Calculated properties

Ti2CoGa3 (space group P63/mmc); DFT-LDA; DOS within ~0.4 eV of EF 0.949 states/eV per atom; spin polarization near EF -0.12 %; highest spin magnetic moment among all atomic sites 0.475 μB
Cu₃Sr₂O₅ (space group Cmmm); HISS; DOS within ~0.2 eV of EF 0.247 states/eV per atom
Sr2CaWN4 (space group Pmn21), Nb substituting for W, 1 in 4; HSE; energy of substitution 1.09 eV
Pt₂SnZrS₈ (space group P3m1); HLE17; calculated largest eigenvalue gap in the neighborhood of the Fermi level 0.482 eV; calculated energy of the lowest unoccupied state relative to the highest occupied state 0.482 eV